Computed values

DFT (PBEsol) predicts that rutile TiO2–ZrO2 with (100) superlattice ordering (layers 3 and 3 cation planes thick, unstressed P2 cell, in the ideal rutile frame) (remark: the same calculation in r2SCAN+rVV10 missed its lab check; the cell is polar, so this may be a frozen ferroelectric's response; undoped rutile TiO2 comes out much too soft) has a soft TO mode frequency for E ∥ a of 167 cm-1, a b-axis soft-mode frequency of 182 cm-1, a soft-mode frequency along the c axis of 273 cm-1, a fractional soft-mode contribution to ε_ion along a of 0.17, a soft-mode fraction of the ionic dielectric constant along b of 0.68 and a Δε_soft/ε_ion along c of 0.37.
optB88-vdW//rev-vdW-DF2 predicts that the reaction CHC* → CH* + C* on Mo(111) (remark: the same calculation in rev-vdW-DF2 missed its lab check) has a barrier height from the adsorbed reactant to the transition state of 1.25 eV.
harmonic transition-state theory on rev-vdW-DF2 gives CHCHCHCHCC(a) → CCHCHCHCC(a) + H(a) on the Cu(111) facet (remark: this method missed its lab check on barriers) a log10(k_1/s⁻¹), forward step, T = 200 °C of 5.5, a log10(k_1/s⁻¹), forward step, T = 300 °C of 6.8, a log10(k_1/s⁻¹), forward step, T = 400 °C of 7.8 and a log10(k_rev/s⁻¹) at 300 °C, per site at unit coverages of 7.2.
r2SCAN meta-GGA gives a Ga atom (bonded to 4 O; 3.59 Å from the defect) at interstitial H (charge -1; as H on metal; nearest metals Ga at 1.6 Å, Zn at 1.8 Å, Ga at 2.9 Å, Ga at 3.2 Å and Zn at 3.2 Å) in non-crystalline Ga-Zn oxide of metal composition Ga:Zn = 2:1 (remark: such values missed their lab check; a learned potential made the glass; usually not the lowest form at this charge; includes a lasting rearrangement of the glass) a ⁷¹Ga QCC (C_Q) of -12.9 MHz and an electric field gradient asymmetry parameter of 0.78.
rev-vdW-DF2 gives B substituting for one Si atom at a depth of 3.0 Å in Co/Si-terminated CoSi(100) a h_B above the clean-surface top atomic plane of -3.01 angstrom, an off-centre displacement of the boron atom of 0.07 angstrom, a nearest B–Co separation of 2.13 angstrom, a q_Bader(B) of -0.14 e and a largest shift in a host atom's position of 0.17 angstrom.
LAK on r2SCAN geometries predicts that an O atom (bonded to 3 In at 2.02 to 2.27 Å) in non-crystalline In-Zn oxide of metal composition In:Zn = 1:1 (no defects, quench #2) (remark: such values missed their lab check; a learned potential made the glass) has a ¹⁷O quadrupolar coupling constant C_Q of 5.68 MHz.
DFT-LDA predicts that monoclinic (P21/c) ZrO2 with La on 3.12% of cation sites and F on 1.56% of anion sites (fully relaxed, single Zr31LaO63F SQS) (remark: not checked against measurements) has a total energy relative to the ferroelectric orthorhombic phase (Pca21) of -30.8 meV per formula unit.
ωB97M-V/C-PCM//B3LYP-D4 gives the aqueous cleavage of the Si-O bond of SiH(OH)2-OSiH3 (a cluster model of hydrogen silsesquioxane) by water (3 further explicit waters, in pure water, associative path) (remark: this method missed its lab check; the change with temperature is unreliable) a log₁₀(k_TST/s⁻¹) per bond (pure H₂O, 80 °C) of -1.9 and a log₁₀(k_TST/s⁻¹) per bond (pure H₂O, 160 °C) of -0.9.